Simulation summary

gas-phase silylation reaction AlF3 + SiHCl3 → Al(SiCl3)F2 + HF; transition-state theory with Eckart tunneling on PW6B95-D3(BJ)//ωB97X-D3(BJ) (remark: not checked against measurements); log10(k∞/cm³ molecule⁻¹ s⁻¹) at 100 °C: -36.5; log10(k∞/cm³ molecule⁻¹ s⁻¹) at 200 °C: -31.8; log10(k∞/cm³ molecule⁻¹ s⁻¹) at 300 °C: -28.6; log10(k∞/cm³ molecule⁻¹ s⁻¹) at 400 °C: -26.4
the aqueous cleavage of the Si-N bond of SiF3-NH2 (a cluster model of silicon nitride) by water, 3 further explicit waters, in pure water, associative path; PBE0-D3(BJ)/SMD//B3LYP-D4 (remark: this method missed its lab check; in ωB97M-V/SMD it lies below a neighboring minimum, so is no barrier from that side); G_rel of the 2nd TS (H transfer, 25 °C, reference: reactants at infinite separation): 10.5 kJ mol⁻¹; G(TS3, 2 H transfers) − ΣG(isolated reactants) at 25 °C: 4.9 kJ mol⁻¹
bare W(110) versus amorphous Si3N4 with 4.3 NH2 and 4.3 NH per nm², initial uptake of tetrakis(ethylmethylamido)hafnium after the inhibitor bis(dimethylamino)dimethylsilane (100 Pa; a full layer wherever it stays), precursor at 10 Pa; transition-state theory on r2SCAN+rVV10 (no better than guessing on published processes) (remark: this method missed its lab check on sticking probabilities; first steps on ideal surfaces, not a film's selectivity; one patch of a glass that a learned potential made; the slab has a lower form; this approach missed its lab check on selectivity; uptake on W(110) may be too high); log10(R_W(110)/R_Si3N4) for uptake at 150 °C: -19.4; log10(R_W(110)/R_Si3N4) for uptake at 250 °C: -16.3; log10(R_W(110)/R_Si3N4) for uptake at 350 °C: -14.1
oxidation of the Ge–Si bond in the SiGe cluster model Ge(SiH3)3-SiH3 by H2O2 in aqueous solution, 3 further explicit waters, etchant at 1 mol/L, an alternative to the lowest path found, multistep oxidation; PBE0-D3(BJ)/SMD//B3LYP-D4 (remark: this method missed its lab check; ωB97M-V's barriers for Ge and SiGe are far above those from measured etch rates); Gibbs energy of activation at 25 °C taken as the largest increase from the reactants or any preceding minimum: 111.4 kJ mol⁻¹
gaseous Ga(AsH3), name: (arsine)gallium; ωB97M-V//ωB97X-D3(BJ); lowest-energy spin multiplicity: 2
N⁺ + As + 2e⁻ channel in the electron ionization of gas-phase AsN, parent molecule: arsenic mononitride; CCSD(T)//ωB97X-D3(BJ); thermochemical onset at 0 K: 19.25 eV
As1 Ga1, H_As center, charge -2, H relaxed off the site, like an interstitial beside a vacancy; HSE06 (remark: from a small supercell, whose images affect the defect strongly); shortest H–Ga distance among the neighbors of H and of its initial site: 1.61 Å; interatomic distance from H to its 2nd nearest Ga among the neighbours of H and of its original site: 1.89 Å; H···Ga contact distance for the 3rd to 4th closest of the Ga atoms adjacent to H or to its site before relaxation: 3.05 Å; H–As distance for the 2 nearest As atoms among the neighbors of H and of its initial site: 3.19 Å
elementary step CHCHCC* + * → C2H2* + C2* on Si-terminated CoSi2(111); RPBE//rev-vdW-DF2; forward barrier Ea,fwd, referenced to the adsorbed reactant: 1.09 eV
reaction Al(CH3)Br* → AlBr* + CH3* on Al-terminated γ-TiAl(110); rev-vdW-DF2 (remark: this method missed its lab check); forward barrier Ea,fwd, referenced to the adsorbed reactant: 0.41 eV
As1 Ni1 Ti1 (space group Pnma, orthorhombic), r2SCAN structure, axes b < a < c; r2SCAN with spin–orbit coupling + Boltzmann transport with a constant relaxation time (remark: the same calculation in r2SCAN missed its lab check on Hall coefficients for a constant mean free path; a component's sign depends on the scattering that is assumed); ordinary RH at 295 K (H ∥ a, low-field limit, negative if electron-like): 1.72 ×10⁻¹⁰ m³/C; weak-field ordinary Hall coefficient at 295 K with the magnetic field along the b axis: 0.522 ×10⁻¹⁰ m³/C; 295 K low-field ordinary Hall coefficient (B along c, electrons negative, holes positive): 2.59 ×10⁻¹⁰ m³/C; direction-averaged initial slope dρ_H/dB of the ordinary Hall resistivity at 295 K (negative if electron-like): 1.61 ×10⁻¹⁰ m³/C
BBr3⁻ formation by DEA to BBr3(py) with loss of pyridine in the gas phase, py: pyridine; PBE0-D3(BJ)//ωB97X-D3(BJ) (remark: not checked against measurements); thermochemical onset at 0 K: 0.32 eV
aqueous conversion of [Fe(C6H5O7)(H2O)3]⁻ (octahedral, quintet, ligand bound by 1 alcohol OH and 2 carboxyl O, protonated at coordinated alcohol O) to [Fe(C6H5O7)(H2O)2]⁻ (trigonal bipyramidal, quintet, ligand bound by 1 alcohol OH and 2 carboxyl O, protonated at coordinated alcohol O), balanced by liquid water; ligand, in any protonation state: citrate; r2SCAN-D4/SMD//B3LYP-D4 with no outer waters (remark: not checked against measurements); standard Gibbs free energy change at 25 °C: 14.8 kJ mol⁻¹
dissociation of adsorbed cyclo[C(CH2CH3)(SiI)CHCHCHCH] into adsorbed EtCp and SiI on the Si-terminated IrSi(011) surface (lattice parameters b < a < c); harmonic transition-state theory on r2SCAN+rVV10//rev-vdW-DF2 (remark: the same calculation in rev-vdW-DF2 missed its lab check on barriers); base-10 logarithm of the forward reaction rate constant in s⁻¹ at 200 °C: 3.4; base-10 logarithm of the forward reaction rate constant in s⁻¹ at 300 °C: 5.1; base-10 logarithm of the forward reaction rate constant in s⁻¹ at 400 °C: 6.3
a-Ta45Si30N25, melt-quenched; LDA on PBEsol geometries (remark: a learned potential made the glass); density of states at the Fermi energy N(EF): 0.40 states/(eV atom)
Si dangling-bond defect (nearest neighbors: two O, one Si) near the Si0.75Ge0.25(110)/SiO2 interface with the Si0.75Ge0.25 epitaxially strained to Si, 1.4 Å into the amorphous SiO2 from interface 1, total charge +1, reaction: Si-H → bare Si + H in a nearby bond; HSE06 (remark: one path at one site in one model; this method missed its lab check); barrier height for the reverse reaction: 0.49 eV
dangling bond on a Si atom back-bonded to three Si atoms, with H added, near the interface between HfO2 and Si(001), 0.6 Å into the Si from interface 1, the upper (001) face of Si against HfO2; HISS (remark: one site in one model; shallow levels aren't counted; a lower structure may be missing); q for all EF within the Si band gap: 0.00 e
an interstitial O2 molecule in amorphous In-Ga-Zn oxide (In:Ga:Zn = 4:2:3), at a site beside a void where it rests at charge 0 as a triplet O2 molecule, with O bonded to Zn at 2.35 Å, and O bonded to Zn at 2.41 Å, Fermi level at the conduction band minimum, against O2 gas; HSE06 (relaxed in HSE06) (remark: a learned potential made the glass; not checked against measurements, and a related check on crystals missed; without dispersion; one site in one model); energy required to form the defect in charge state 0: 1.48 eV; energy required to form the defect in charge state -1: 1.01 eV; energy required to form the defect in charge state -2: 1.22 eV
H-covered GaN(0001), reaction GeH4(g) + H* → GeH3* + H2(g) (exchange with a surface group; the molecule's H atom bonds to the surface group's H atom, and the rest of the molecule stays on the surface) at a surface Ga atom, H on three top atoms in four, 1.05 nm² cell; r2SCAN+rVV10 (remark: not checked against measurements); binding energy before reaction (negative if bound): -0.66 eV; overall reaction energy, from separated reactants to separated products: -0.45 eV; reaction energy to the adsorbed product state, referenced to the separated reactants, before desorption: -0.69 eV; desorption energy of the gaseous product: 0.23 eV
As1 In1 (space group F-43m, cubic), Si substituting for As at the (110) antiphase boundary, after sliding sideways from the ideal structure, charge -1; HSE06 on r2SCAN geometries (remark: not checked against measurements); E_seg at the site nearest the fault plane, negative for binding: -0.452 eV
BO* dissociation to B* and O* on the Rh(211) surface; rev-vdW-DF2 (remark: not checked against measurements); ΔE_rxn (species adsorbed separately): 0.86 eV
a-In–Ga–Zn–O with cation ratio In:Ga:Zn = 2:1:1, O atom (bonded to 1 In and 2 Ga; 2.87 Å from the defect) at an O vacancy (charge 0; the missing O was bonded to 1 In, 1 Ga and 1 Zn; nearest metals Ga at 1.5 Å, In at 1.7 Å, Zn at 2.0 Å, Ga at 3.1 Å and Zn at 3.5 Å); r2SCAN (remark: not checked against measurements; a learned potential made the glass; with the core hole its sign may differ); initial-state O 1s binding energy relative to the average for oxygen in the defect-free film: 0.33 eV; ΔEB(O 1s, initial state) with respect to the same site in the defect-free cell: -0.03 eV
homogeneous gas-phase protolytic reaction between Al(CH3)3 and HCl producing Al(CH3)2Cl and CH4; CCSD(T)//ωB97X-D3(BJ) (remark: the same calculation in ωB97M-V missed its lab check on activation energies); activation enthalpy ΔH‡ at 298 K for the singlet pathway from isolated reactants: 1.5 kJ mol⁻¹
bare rutile SnO2(110), ordered monolayer of the thiol C8H18S (R-SH → RS* + H*, R = octyl, H* on a surface anion), 4.66 molecules per nm², 2 per cell; BEEF-vdW on rev-vdW-DF2 geometries (remark: not checked against measurements; sensitive to the slab's thickness; the slab's gap closes, so charge may pass between its sides); reaction energy per molecule relative to the uncoated surface and gas-phase molecules (negative = favorable): -1.33 eV
Cl⁺ + Mn + 2e⁻ channel in the electron ionization of gas-phase MnCl; ωB97M-V//ωB97X-D3(BJ) (remark: not checked against measurements); thermochemical onset at 0 K: 16.32 eV
amorphous InGaZnO4 generated with a cooling rate of 3 K/ps, H atom (neighbours Zn at 1.64 Å (which has 3 O), In at 2.17 Å (5 O); nearest O at 2.58 and 2.75 Å) at an O vacancy holding one H (charge 0; as H on metal; the missing O was bonded to 2 In, 1 Ga and 1 Zn; nearest metals Zn at 1.9 Å, Ga at 1.9 Å, In at 2.0 Å, In at 2.4 Å and Zn at 3.2 Å); HSE06 on r2SCAN geometries (remark: a learned potential made the glass; it may ionize in a larger cell; this form is never the stable one in HSE06); s-orbital spin population in the atom's PAW sphere: 0.047 electrons
Au_Pt in free-standing monolayer 1T-PtSe2; r2SCAN+rVV10 (remark: a lower bound, as the guest's own compounds aren't counted; not checked against measurements); formation energy at q = 0 under platinum-rich conditions with face-centered cubic gold as the Au source: 1.94 eV; formation energy at q = 0 under selenium-rich conditions with face-centered cubic gold as the Au source: 0.87 eV
post-reaction complex for the gas-phase silyl transfer Rh(CH2CHCH2)3 + SiHCl3 → Rh(CH2CHCH2)2(SiCl3) + CH3CHCH2, singlet; r2SCAN-D4//ωB97X-D3(BJ) (remark: not checked against measurements); enthalpy relative to the separated reactants at 298 K: -115.6 kJ mol⁻¹
a-Al2O3 slab with 7.2 surface OH per nm², reaction O-H* + MoOCl4 → O-MoOCl3* + HCl at a full inhibitor layer of bis(dimethylamino)dimethylsilane (bound by SiMe2(NMe2)2 + H* → SiC4H12N* + C2H7N; 1.8 per nm²), less one molecule per cell,, 1.11 nm² cell; r2SCAN+rVV10 (remark: one patch of a glass that a learned potential made; the slab has a lower form); Bader charge of the reacting O atom at the transition state: -1.25 e; Bader charge of the reacting H atom at the transition state: 0.53 e; Bader charge of the reacting Mo atom at the transition state: 2.50 e; Bader charge of the reacting Cl atom at the transition state: -0.62 e
SiF2I⁺ formation from gas-phase SiF3I (e⁻ + SiF3I → SiF2I⁺ + F + 2e⁻); r2SCAN-D4//ωB97X-D3(BJ) (remark: not checked against measurements); thermochemical onset at 0 K: 14.81 eV
(2×2)-O/Ru(0001) (0.25 ML, hcp hollow), O atom (bonded to C, and to Ru of the surface) of intact adsorbed EtCOOH, coverage 0.99 per nm²; RPBE ΔSCF on r2SCAN+rVV10 geometries (remark: its lab check passed, but had no case like this); binding energy of the O 1s photoemission line (zero at the Fermi level, calibrated using one measured line): 532.03 eV
a-In–Ga–Zn–O with cation ratio In:Ga:Zn = 1:3:6, O atom (neighbours Ga at 1.86 Å (which has 4 O), Zn at 1.92 Å (3 O), Zn at 2.13 Å (4 O), In at 2.29 Å (6 O); 2.5 Å from the defect) at an O vacancy (charge +2; the missing O was bonded to 1 Ga and 3 Zn; nearest metals Zn at 2.2 Å, Ga at 2.5 Å, Zn at 2.6 Å, Zn at 2.7 Å and Zn at 3.4 Å); LAK ΔSCF on r2SCAN geometries (remark: not checked against measurements; a learned potential made the glass; without the cell's charged background, about 0.2 eV higher per unit of positive charge); O 1s chemical shift in binding energy, referenced to the average of all O sites in the defect-free film: 0.87 eV
amorphous HfO2 surface with OH at an areal density of 6.7 nm⁻², C atom (bonded to 3 H and C) of intact adsorbed BuNH2, coverage 0.84 per nm²; r2SCAN ΔSCF on r2SCAN+rVV10 geometries (remark: not checked against measurements; one small patch, and a learned potential made the glass); core-level C 1s binding-energy shift (relative to C bonded to 3 H and C in gaseous BuNH2): -0.71 eV; initial-state part of the C 1s shift (relative to C bonded to 3 H and C in gaseous BuNH2): 0.30 eV; final-state (screening) part of the C 1s shift (relative to C bonded to 3 H and C in gaseous BuNH2): -1.01 eV